Calculated properties

* tetragonal Cu4SrP3 in P4/mmm: r²SCAN density of states within about 0.2 eV of the Fermi energy 0.280 states/eV per atom
* ThCr2Si2-type Co2SmP2, +0.8% uniaxial deformation along [001]: BEEF-vdW atomic volume 14.9 Å^3/atom
* trigonal CaBa2Te3 in P-3m1: r2SCAN0 theoretical Eg^dir 3.761 eV
* rhombohedral Cu4MgP2 in R-3m, +1% uniaxial deformation along [11-20]: r²SCAN atomic volume 13.7 Å^3/atom
* trigonal Ni7IrGe4 in P-3m1: r2SCAN+rVV10 theoretical bandgap energy 0.00 eV
* orthorhombic MnGeO2 in Cmc2_1, (010)-plane biaxial strain: +2%, cell clamped out of plane: r2SCAN+rVV10 magnetization M 0.00 Bohr magnetons per atom
* triclinic WMo3Zr2O16 in P1, (001)-plane biaxial strain: +1%, cell clamped out of plane: PBEsol electron effective mass m* 1.81 m_0
* monoclinic SnAlAuSe4 in C2, C2 ordered phase: PBEsol reflectivity at 589 nm 32.80 %, real refractive index (589 nm) 3.489, imaginary refractive index (589 nm) 0.786, real refractive index (193 nm) 1.898, imaginary refractive index (193 nm) 2.013, optical absorption threshold at 10 per micron 1.047 eV